Simulation summary

Fm-3m YH2(110) on Fd-3m Ge(100), fit 2 | r2SCAN+rVV10 | shortest distance across 2.77 Å | interface dipole -2.75 eV
I4/mcm dizirconium silicide (101) on Fm-3m xenon(100) | r2SCAN+rVV10 | shortest distance across 3.31 Å | interface dipole 0.928 eV
I4_1md tantalum arsenide (001) on Pm-3m strontium titanate (100) | r2SCAN+rVV10 | shortest distance across 2.12 Å | interface dipole 0.301 eV
Fm-3m platinum(100) on Fm-3m lithium hydride (100) | r2SCAN+rVV10 | shortest distance across 1.66 Å | interface dipole 4.14 eV
Pm-3m ScPt(110) on P4_2/mnm tin dioxide (100) | r2SCAN+rVV10 | shortest distance across 1.99 Å | interface dipole -2.28 eV
Pm-3m CoAl(110) on F-43m ZnS(100), fit 2 | r2SCAN+rVV10 | shortest distance across 2.10 Å | interface dipole -1.66 eV
Fm-3m silver(111) on P-3m1 discandium carbide (0001), fit 2 | r2SCAN+rVV10 | shortest distance across 2.72 Å | contact potential 0.209 eV
Fm-3m sodium bromide (110) on Ia-3d YAG(110) | r2SCAN+rVV10 | shortest distance across 2.16 Å
P-3m1 platinum diselenide (0001) on P-3m1 magnesium chloride (0001) | r2SCAN+rVV10 | shortest distance across 3.77 Å | interface dipole 0.115 eV
Fm-3m calcium(100) on Fm-3m strontium oxide (100) | r2SCAN+rVV10 | shortest distance across 2.43 Å | interface dipole 2.82 eV
P6_3/mmc titanium(0001) on Fm-3m strontium sulfide (100), fit 2 | r2SCAN+rVV10 | shortest distance across 2.55 Å | interface dipole 2.77 eV
P-3m1 silicon ditelluride (0001) on Fm-3m lithium selenide (111) | r2SCAN+rVV10 | shortest distance across 3.01 Å | interface dipole 0.229 eV